First-principles data

According to r2SCAN meta-GGA, Ti2MoZn (space group Fm-3m) has a permittivity at 633 nm (ε1) of -7.7 and a permittivity at 633 nm (ε2) of 22. According to r2SCAN meta-GGA, Mg3Ir4Al (space group P4/mmm) has a permittivity at 633 nm (ε1) of -4.4 and a permittivity at 633 nm (ε2) of 11. At the r2SCAN meta-GGA level, InSn2S4 (space group Cmmm) shows a permittivity at 633 nm (ε1) of 10 and a permittivity at 633 nm (ε2) of 7.6. At the r2SCAN meta-GGA level, Ti3Pd4P4 (space group Pm) shows a permittivity at 633 nm (ε1) of 4.6 and a permittivity at 633 nm (ε2) of 23. At the r2SCAN meta-GGA level, Ba3RhAu (space group P21/m) shows a permittivity at 633 nm (ε1) of 2.6 and a permittivity at 633 nm (ε2) of 13. According to r2SCAN+rVV10, Pt2Bi3 (space group R-3c) has a permittivity at 633 nm (ε1) of -11 and a permittivity at 633 nm (ε2) of 24. At the r2SCAN meta-GGA level, YHf3 (space group P63/mmc) shows a permittivity at 633 nm (ε1) of 0.89 and a permittivity at 633 nm (ε2) of 24. At the r2SCAN meta-GGA level, Ca3PdSn5 (space group P-62m) shows a permittivity at 633 nm (ε1) of -3.3 and a permittivity at 633 nm (ε2) of 21. At the r2SCAN meta-GGA level, HfAu3 (space group Pmmn) shows a permittivity at 633 nm (ε1) of 0.00 and a permittivity at 633 nm (ε2) of 16. At the r2SCAN+U level, CaScCr2O8 (space group I-4m2) shows a permittivity at 633 nm (ε1) of 5.9 and a permittivity at 633 nm (ε2) of 0.43. At the r2SCAN+rVV10 level, SrAu3Bi3 (space group P63/m) shows a permittivity at 633 nm (ε1) of 0.31 and a permittivity at 633 nm (ε2) of 29. At the r2SCAN meta-GGA level, Ca2YMg6 (space group P6/mmm) shows a permittivity at 633 nm (ε1) of -8.8 and a permittivity at 633 nm (ε2) of 9.7. At the r2SCAN meta-GGA level, Hf2CrAl3 (space group P63/mmc) shows a permittivity at 633 nm (ε1) of 0.81 and a permittivity at 633 nm (ε2) of 25. According to r2SCAN meta-GGA, BaAg6As2 (space group P4/mmm) has a permittivity at 633 nm (ε1) of -2.0 and a permittivity at 633 nm (ε2) of 9.2. At the r2SCAN meta-GGA level, YRhPd2Ga4 (space group R-3m) shows a permittivity at 633 nm (ε1) of -3.6 and a permittivity at 633 nm (ε2) of 15. According to r2SCAN meta-GGA, Ag2AuSnS4 (space group I-42m) has a permittivity at 633 nm (ε1) of 6.3 and a permittivity at 633 nm (ε2) of 4.0. At the r2SCAN meta-GGA level, CrHfN (space group P4/nmm) shows a permittivity at 633 nm (ε1) of 7.1 and a permittivity at 633 nm (ε2) of 18. At the r2SCAN meta-GGA level, ScRh5Zn4 (space group P4/mmm) shows a permittivity at 633 nm (ε1) of -1.8 and a permittivity at 633 nm (ε2) of 14. According to r2SCAN meta-GGA, Ca2Zn2Sn (space group Immm) has a permittivity at 633 nm (ε1) of -12 and a permittivity at 633 nm (ε2) of 21. According to r2SCAN meta-GGA, AcRh2Sn (space group R-3m) has a permittivity at 633 nm (ε1) of 1.1 and a permittivity at 633 nm (ε2) of 19. At the r2SCAN meta-GGA level, YAu4Bi (space group P6/mmm) shows a permittivity at 633 nm (ε1) of -15 and a permittivity at 633 nm (ε2) of 19. At the r2SCAN meta-GGA level, Ti2MnNiPt2Al2 (space group P-4m2) shows a permittivity at 633 nm (ε1) of 17 and a permittivity at 633 nm (ε2) of 20. According to r2SCAN meta-GGA, Nb5W (space group Cmmm) has a permittivity at 633 nm (ε1) of -2.2 and a permittivity at 633 nm (ε2) of 22. According to r2SCAN meta-GGA, Y4ZnIn3 (space group P4/mmm) has a permittivity at 633 nm (ε1) of -1.5 and a permittivity at 633 nm (ε2) of 24.